trigonal Hf₃NbS₈ (P3̄m1), neutral Nb interstitial (Nbᵢ), 36 atoms/cell by r2SCAN+rVV10 (remark: doubtful: the cells may differ in a second way, such as a distortion that only some of them made, so their differences needn't come from the stated change) => DOS near E_F (about ±0.4 eV) 0.160 states/eV per atom
tetragonal NbIr₄Al₅ (P4/mmm), Sn dopant on an Al site (SnAl) (site 3 of 3), 1 in every 20 substituted by r²SCAN => DOS near E_F (about ±0.4 eV) 0.294 states/eV per atom
V5Se4 (I4/m), Zr substituting for V (12-fold site), 1 in 15 by HSE => DOS near E_F (about ±0.4 eV) 0.417 states/eV per atom
monoclinic TaMo₃Si₂Ge₆ (Pm), neutral Mo monovacancy (VMo) (next to 7 Ge and 2 Si), 24 atoms/cell by r2SCAN+SOC => DOS near E_F (about ±0.4 eV) 0.301 states/eV per atom
tetragonal Ca₂RuRh₃Si₄ (P4̄m2) by MGGAC => DOS near E_F (about ±0.4 eV) 0.361 states/eV per atom
ScFe4Al8 (I4/mmm), neutral Sc-on-Fe antisite, 26-atom cell by DFT-LDA => DOS near E_F (about ±0.4 eV) 0.618 states/eV per atom, spin polarisation near the Fermi level -13.81 %, total magnetic moment per cell 6.839 μB, max. atomic spin moment m_s 1.298 μB
RaIrPtO6 (P312) by GGA-PBEsol => DOS near E_F (about ±0.4 eV) 0.634 states/eV per atom, spin polarisation near the Fermi level 7.20 %, max. atomic spin moment m_s 0.486 μB
orthorhombic Rh₅PtAl₆ (Cmmm), neutral Rh monovacancy (VRh) (site 3 of 3), 36 atoms/cell by SG4 => DOS near E_F (about ±0.4 eV) 0.320 states/eV per atom